[B1WC] 3R-indium monoselenide: theoretical min. direct gap = 1.101 eV; vs lab value: smallest direct gap 1.35 eV (rhombohedral)
[LAK] Mg3 O4 Zn1 [C2/m, No. 12], at 4.5 GPa: theoretical min. direct gap = 5.003 eV
[revTPSS] Al1 S2 Tl1 [I-4m2, No. 119]: theoretical min. direct gap = 2.257 eV
[hybrid DFT (HSE06)] Ga1 Na1 S2 [P-3m1, No. 164], lattice parameters set to NaAlS2 values: theoretical min. direct gap = 3.018 eV
[DFT (r2SCAN)] Cd1 Mg2 Se1 Te2 [C222, No. 21], lattice parameters set to CdMg2STe2 values: theoretical min. direct gap = 1.571 eV
[CAM-B3LYP+SOC] Hg3 Mg1 S2 Se2 [R3m, No. 160], lattice parameters set to MgCd3S2Se2 values: theoretical min. direct gap = 2.667 eV
[DSH] K2AcScSe4 [P2/m]: theoretical min. direct gap = 3.428 eV
[DFT (LDA)] C1 N6 O1 [Pnma, No. 62], at 8 GPa: theoretical min. direct gap = 3.202 eV
[TASK] TlTaF6 [R-3m]: theoretical min. direct gap = 6.526 eV
[HSEsol] In1 Na1 Se2 [R-3m, No. 166]: theoretical min. direct gap = 2.088 eV
[HSE06+D3] As2 S2 Se1 [R-3m, No. 166], lattice parameters set to Sb2S2Se values: theoretical min. direct gap = 1.303 eV
[TPSS] CsKCaBrI3 [Imm2], on the lattice of CsRbCaBrI3: theoretical min. direct gap = 4.184 eV